PET-MAD-S 1.6 (machine-learned potential) run on W2V3C5 in I-4m2, No. 119 finished: lowest zone-centre optic mode frequency (negative when imaginary) = 74.08 1/cm
r2SCAN run on ZrAl in P4/mmm, +1.6% uniaxial strain along [001] finished: a = 3.022 Å, cell length c = 4.231 Å, mass density = 5.081 g cm⁻³, ⟨d_NN⟩ = 3.007 Å, minimum distance from Zr to its nearest neighbors = 3.007 Å, longest Zr–X distance (X = first-shell neighbor) = 3.022 Å; vs observed: unstrained ZrAl (Cmcm): density = 5.022 g/cm³ (X-ray density)
PBE run on rubidium auride in Pm-3m, No. 221 finished: mass density = 6.340 g cm⁻³, ⟨d_NN⟩ = 3.635 Å, a = 4.198 Å, average distance from the Rb site to its 8 nearest neighbors = 3.635 Å; vs observed: density = 6.78 g/cm³ (CsCl type), a = 4.105 Å (CsCl type)
PBEsol0 run on ordered Si0.5Sn0.5 in F-43m, No. 216 finished: calculated minimum vertical band gap = 2.249 eV